{"compound": "BaMnB₂O₅", "space_group": "P2₁/c", "method": "r²SCAN+U", "me* (DOS) [m_0]": 0.62, "electron effective density of states (Nc) at 300 K [per cm³]": 1.2e+19, "energy offset of the next same-spin conduction band [eV]": 0.78, "hole DOS effective mass [m_0]": 17, "effective DOS Nv (T = 300 K) [per cm³]": 1.7e+21, "energy separation to the next valence band of the same spin [eV]": 0.39}
{"compound": "MnFe₃Te₄ (manganese iron telluride)", "space_group": "Cm", "method": "r2SCAN", "me* (DOS) [m_0]": 3.5, "electron effective density of states (Nc) at 300 K [per cm³]": 1.7e+20, "energy offset of the next same-spin conduction band [eV]": 0.12, "mh* [m_0]": 2.0, "hole DOS effective mass [m_0]": 3.3, "effective DOS Nv (T = 300 K) [per cm³]": 1.5e+20}
{"compound": "TlYVCl₆ (thallium yttrium vanadium chloride)", "space_group": "P3̄1c", "method": "r²SCAN+U+rVV10", "me* (DOS) [m_0]": 4.4, "electron effective density of states (Nc) at 300 K [per cm³]": 2.3e+20, "energy offset of the next same-spin conduction band [eV]": 0.02, "hole DOS effective mass [m_0]": 28, "effective DOS Nv (T = 300 K) [per cm³]": 3.7e+21, "energy separation to the next valence band of the same spin [eV]": 0.00}
{"compound": "KPH4", "space_group": "Cmcm", "method": "r2SCAN", "me* (DOS) [m_0]": 1.5, "electron effective density of states (Nc) at 300 K [per cm³]": 4.5e+19, "energy offset of the second conduction band from the first [eV]": 0.50, "mh* [m_0]": 0.98, "hole DOS effective mass [m_0]": 1.3, "effective DOS Nv (T = 300 K) [per cm³]": 3.6e+19}
{"compound": "BiSb₃S₆", "space_group": "P2₁/m", "method": "r²SCAN+rVV10", "me* (DOS) [m_0]": 0.64, "electron effective density of states (Nc) at 300 K [per cm³]": 1.3e+19, "energy offset of the second conduction band from the first [eV]": 0.48, "mh* [m_0]": 1.9, "hole DOS effective mass [m_0]": 2.5, "effective DOS Nv (T = 300 K) [per cm³]": 1e+20}
{"compound": "Ba2Ca2BiPO", "space_group": "I4mm", "method": "r²SCAN+rVV10", "me* (DOS) [m_0]": 0.30, "electron effective density of states (Nc) at 300 K [per cm³]": 4.2e+18, "energy offset of the second conduction band from the first [eV]": 1.06, "mh* [m_0]": 0.31, "hole DOS effective mass [m_0]": 0.87, "effective DOS Nv (T = 300 K) [per cm³]": 2e+19}
{"compound": "SrGa₂I₈ (strontium gallium iodide)", "space_group": "C2/m", "method": "r²SCAN+rVV10", "me* (DOS) [m_0]": 0.78, "electron effective density of states (Nc) at 300 K [per cm³]": 1.7e+19, "energy offset of the second conduction band from the first [eV]": 0.51, "mh* [m_0]": 3.5, "hole DOS effective mass [m_0]": 7.0, "effective DOS Nv (T = 300 K) [per cm³]": 4.7e+20}
{"compound": "BiNiUO6", "space_group": "P-3", "method": "r²SCAN+U", "me* (DOS) [m_0]": 2.7, "electron effective density of states (Nc) at 300 K [per cm³]": 1.1e+20, "energy offset of the next same-spin conduction band [eV]": 0.01, "mh* [m_0]": 2.8, "hole DOS effective mass [m_0]": 3.5, "effective DOS Nv (T = 300 K) [per cm³]": 1.7e+20}
{"compound": "CdInVF₆ (cadmium indium vanadium fluoride)", "space_group": "C2", "method": "r²SCAN+U", "me* (DOS) [m_0]": 7.4, "electron effective density of states (Nc) at 300 K [per cm³]": 5.1e+20, "energy offset of the next same-spin conduction band [eV]": 1.20, "energy of the opposite-spin conduction band minimum above the CBM [eV]": 1.18, "mh* [m_0]": 5.0, "hole DOS effective mass [m_0]": 4.9}
{"compound": "Rb₂B₂Se₇", "space_group": "C2/c", "method": "r²SCAN+rVV10", "me* (DOS) [m_0]": 2.5, "electron effective density of states (Nc) at 300 K [per cm³]": 9.7e+19, "energy offset of the second conduction band from the first [eV]": 0.09, "mh* [m_0]": 2.3, "hole DOS effective mass [m_0]": 3.1, "effective DOS Nv (T = 300 K) [per cm³]": 1.4e+20}
{"compound": "Sr8La3Ru3O21", "space_group": "P1", "method": "r2SCAN", "me* (DOS) [m_0]": 9.8, "electron effective density of states (Nc) at 300 K [per cm³]": 7.6e+20, "energy offset of the next same-spin conduction band [eV]": 0.01, "hole DOS effective mass [m_0]": 13, "effective DOS Nv (T = 300 K) [per cm³]": 1.1e+21, "energy separation to the next valence band of the same spin [eV]": 0.05}
{"compound": "CsScP2S7", "space_group": "C2", "method": "r²SCAN+rVV10", "me* (DOS) [m_0]": 1.7, "electron effective density of states (Nc) at 300 K [per cm³]": 5.6e+19, "energy offset of the second conduction band from the first [eV]": 0.40, "mh* [m_0]": 2.4, "hole DOS effective mass [m_0]": 2.7, "effective DOS Nv (T = 300 K) [per cm³]": 1.1e+20}